* MnSbSe2I [C2/m, monoclinic]: GGA-PBEsol mean distance from Sb to its 5 nearest neighbours 2.858 Å